DFT (LDA) gives Sb2Sc2Se3Te3 [#160] (-0.5% (0001) biaxial strain) a computed band gap of 0.31 eV.